Formula; System; Theory; Remark; Activation barrier (from the adsorbed state) [eV]; Transition-state energy (relative to the separated reactants) [eV]
pristine W(110); "reaction OctPO3H2 → C8H18O3P* + H* (by C-H scission; OctPO3H2 = octylphosphonic acid), supercell area of 1.48 nm²"; optB88-vdW//r²SCAN+rVV10; "r2SCAN+rVV10 missed its lab check on barriers; crowded by its periodic images"; 0.89; -1.43